First-principles data

## cubic Rh (metallic rhodium) (space group Fm3̄m), kink in a ledge lying along [011] on the (100) surface plane, from the unreconstructed (11 2̄ 1) vicinal surface, kink spacing 8.0 Å, terrace width 9.8 Å
DFT-PBEsol results
kink relaxation energy (unrelaxed minus relaxed): 50 meV
number of extra broken bonds per kink relative to the straight step (3.20 Å cutoff): 1